compound & system & method & remark & result \\
\hline
OH-terminated wz-CoO(0001), 5.7 bridge-bonded OH per nm², a model for cobalt's native oxide & reaction Ru(EtCp)2 → C14H17Ru* + H* (by C-H scission; Ru(EtCp)2 = bis(ethylcyclopentadienyl)ruthenium) at a full inhibitor layer of butanethiol (bound by BuSH + OH* → C4H9S* + H2O; 5.7 per nm²), 1.40 nm² cell, gas at 10 Pa & transition-state theory on rev-vdW-DF2//r2SCAN+rVV10 & not checked against measurements; from a constrained structure, not a true saddle; the final products' energy is unknown; this method nearly closes the oxide's gap; with estimated vibrations & log10 of the net turnover frequency in s⁻¹ at 150 °C, neglecting competing reactions -75.9; log10 of the net turnover frequency in s⁻¹ at 250 °C, neglecting competing reactions -61.6; log10 of the net turnover frequency in s⁻¹ at 350 °C, neglecting competing reactions -51.9 \\
amorphous SiO2 with 4.1 OH per nm² & inhibitor layer of (dimethylamino)dimethyl(octyl)silane (bound by SiMe2(nOct)(NMe2) + H* → SiC10H23* + C2H7N), 1.45 nm² cell & ωB97M-V//r2SCAN+rVV10 & r2SCAN+rVV10 missed its lab check on layers' densities and losses; one patch of a glass that a learned potential made; the slab has a lower form & mean reaction energy of the molecules added between 0 and 0.7 per nm² -1.55 eV; mean reaction energy of the molecules added between 0.7 and 1.4 per nm² -1.47 eV; mean reaction energy of the molecules added between 1.4 and 2.1 per nm² -1.15 eV; mean reaction energy of the molecules added between 2.1 and 2.8 per nm² -1.14 eV; mean reaction energy of the molecules added between 2.8 and 3.4 per nm² -0.90 eV \\